First-principles data

Formula & Space group & System & Theory & Result \\
\hline
YMoB$_4$ & Pbam & temperature: 300 & HSE06 & c-axis lattice thermal conductivity at room temperature from the Boltzmann transport equation with HSE06 54.51 W m⁻¹ K⁻¹ \\
Tl$_2$S$_3$ & Cc & - & r2SCAN & formation energy from the elements -0.15 eV/atom \\
Zn$_2$Sn$_2$Sb$_3$P & C2 & - & Boltzmann equation in r2SCAN+rVV10 & relative coherence contribution to the lattice thermal conductivity at room temperature (BTE, r2SCAN) 0.58 %; ratio of maximum to minimum directional lattice thermal conductivity at room temperature from the Boltzmann transport equation with the r2SCAN functional 1.08; lattice thermal conductivity along the least conductive direction at room temperature (BTE, r2SCAN) 10.17 W m⁻¹ K⁻¹; average phonon linewidth-to-frequency ratio at room temperature from the Boltzmann transport equation with r2SCAN 0.79 %; lattice thermal conductivity (κ$_{xx}$ + κ$_{yy}$ + κ$_{zz}$)/3 at room temperature (r2SCAN, BTE) 10.54 W m⁻¹ K⁻¹ \\
ZrTaO$_4$ & C2/m & - & HSE06 & formation energy from the elements -3.08 eV/atom \\